Calculated properties

crystal  symmetry  case  method  remark  result
V_O + NH complex near the a-HfO2/a-In2O3 interface  -  2.0 Å into the amorphous HfO2 from interface 1  HISS  one site in one model; a metastable level in HSE06; the passivant doesn't stay bonded at the defect; a nearby site is lower; a lower state of another sort isn't counted; includes a wider rearrangement of the stack; the same calculation in HSE06 missed its lab check  thermodynamic transition level ε(+5/+4) relative to the valence band maximum of amorphous In2O3 1.26 eV
fluorinated monoclinic ZrO2(-111), with 18.0 F per nm²  -  top Zr atom (originally bonded to 6 F; already out on the surface, 6.4 Å from its lattice site) carrying 4 tfac (the surface has 4 F fewer; tfac = trifluoroacetylacetonate), in a rebuilt form of the surface, 1.33 nm² cell  r²SCAN+rVV10  a state may be metastable; crowded by its periodic images; includes a rearrangement of the surface; the surface has many rebuilt forms, and lower ones may exist; the surface is metastable, as it has a lower form  Bader partial charge on the zirconium atom 2.77 e; Σq_Bader over the ligands -2.53 e; outward displacement of the Zr atom 0.45 Å; minimum Zr-surface bond length 2.11 Å; number of bonds anchoring the zirconium atom to the surface that remain 1
amorphous ternary oxide containing indium and zinc in a mole ratio of 5 to 1  -  O atom (neighbours Zn at 1.96 Å (which has 4 O), In at 2.11 Å (5 O), In at 2.20 Å (4 O), In at 2.27 Å (6 O); 2.42 Å from the defect) at an O vacancy with one H 2.6 Å away (charge 0; as H on metal; the missing O was bonded to 3 In; the metals nearest to the vacant site are In at 2.0 Å, In at 2.1 Å, In at 2.3 Å, Zn at 3.3 Å and Zn at 3.3 Å)  HSE06 on r²SCAN geometries  not checked against measurements; a learned potential made the glass; it may ionize in a larger cell; this form is never the stable one in HSE06  oxygen-17 isotropic hyperfine coupling (HFC) -106 MHz; ¹⁷O HFC tensor principal value of least magnitude -91.0 MHz; ¹⁷O HFC tensor principal value of intermediate magnitude -92.0 MHz; largest-magnitude principal value of the ¹⁷O hyperfine tensor -134 MHz
antiparallel bilayer of H-WTe2 on GaS in AbbA CbC stacking  -  sites lettered from the bottom, anions in capitals, strained to a common lattice  HSE06 on r²SCAN+rVV10 geometries  not checked against measurements  calculated energy band gap 1.4 eV
cubic In2O3 (Ia-3) doped with 1.9×10²¹ cm⁻³ S (4.17% of the O sites)  -  periodic array of neutral dopants, at the undoped r2SCAN lattice, no spin-orbit coupling  r2SCAN meta-GGA  not checked against measurements  host-band free-carrier count per dopant 0.00
a-SrTiO3  -  reaction Sr-O + H2 → Sr-H + H-O of one molecule with one Sr-O bond, at one 2.59 Å bond picked as typical, with the attacked Sr bonded to 7 O, and the leaving O to 1 Ti and 3 Sr at angles of 89°, 97° and 110° to the bond  r²SCAN+rVV10  a learned potential made the glass; other bonds change too  zero-point correction ΔE_ZPE for the intact molecule adjacent to the bond before reaction (vs. isolated molecule and pristine glass) 0.17 eV
HfSiO4 (hafnium orthosilicate)  #141  (B_Si + V_O) complex, charge +2, spin 1/2, about Cs symmetry, nucleus: O with 1 Si at 1.63 Å and 2 Hf at 2.09 to 2.40 Å, 2.57 Å from the atom with the most spin, mean of 2 alike  HSE06 hybrid DFT  -  isotropic ¹⁷O hyperfine constant A_iso -12.2 MHz; A_dip(¹⁷O) (A∥ = A_iso + 2A_dip) -11.2 MHz; ¹⁷O quadrupolar coupling constant CQ 3.15 MHz; asymmetry parameter η 0.72; integrated spin magnetization in the atom's Voronoi volume 0.061 electrons; PAW-sphere s spin population of the atom 0.002 electrons
reaction Ni(iPr-dad)2* → Ni(iPr-dad)* + iPr-dad* on Al/Ni-terminated NiAl(110) precovered with 1.8 CH3CH(CH2)CH3 per nm²  -  1.64 nm² cell, iPr-dad: 1,4-diisopropyl-1,4-diazabutadiene  optB88-vdW//rev-vdW-DF2  the same calculation in rev-vdW-DF2 missed its lab check on clean surfaces' barriers; any barrier to entering the layer is left out; DFT didn't follow the whole path  transition-state energy relative to the gas-phase reactant -0.73 eV